Simulation summary

When an O atom (of a hydroxyl; neighbours In at 2.09 Å (which has 5 O), In at 2.17 Å (6 O); H at 0.980 Å; 0.98 Å from the defect) at interstitial H (charge +1; as a hydroxyl; nearest metals Zn at 2.3 Å, In at 2.6 Å, In at 2.8 Å, In at 2.9 Å and Zn at 3.2 Å) in amorphous indium zinc oxide with an atomic In:Zn ratio of 1:2 is calculated with r2SCAN with a full core hole (remark: such values missed their lab check; a learned potential made the glass), the O K-edge XANES onset shift (same atom, with defect minus without) is 2.12 eV and the O K-edge XAS spectral centroid relative to that of the same atom in the absence of the defect is 0.81 eV.
We ran r2SCAN with half a core hole on an O atom (neighbours Zn at 1.88 Å (which has 3 O), Zn at 1.93 Å (4 O), In at 2.01 Å (4 O); 3.39 Å from the defect) at an O vacancy (charge +2; the missing O was bonded to 2 In and 1 Zn; nearest metals Zn at 2.8 Å, In at 2.9 Å, Zn at 3.2 Å, In at 3.3 Å and Ga at 3.6 Å) in low-density a-InGaZnO₄ (ρ = 5.53 g/cm³) (remark: such values missed their lab check; a learned potential made the glass) and found that its O K-edge XANES onset shift (same atom, with defect minus without) is 0.01 eV and its O K-edge XAS spectral centroid relative to that of the same atom in the absence of the defect is -0.08 eV.
When an O atom (of a hydroxyl; neighbours Ga at 1.90 Å (which has 4 O), Ga at 2.04 Å (5 O); H at 0.982 Å; 0.98 Å from the defect) at interstitial H (charge +1; as a hydroxyl; nearest metals Ga at 2.3 Å, Ga at 2.4 Å, Ga at 2.6 Å, Zn at 2.6 Å and Ga at 3.1 Å) in amorphous gallium zinc oxide with an atomic Ga:Zn ratio of 5:1 is calculated with LAK with a full core hole on r2SCAN geometries (remark: such values missed their lab check; a learned potential made the glass), the O K-edge XANES onset shift (same atom, with defect minus without) is 1.63 eV and the O K-edge XAS spectral centroid relative to that of the same atom in the absence of the defect is 0.82 eV.